LuNbO₈Si₂ [I-4, tetragonal], neutral niobium vacancy defect, calculated in a cell of 48 atoms by r²SCAN → net spin moment of the cell 5 μB, largest spin moment on one atom 0.456 μB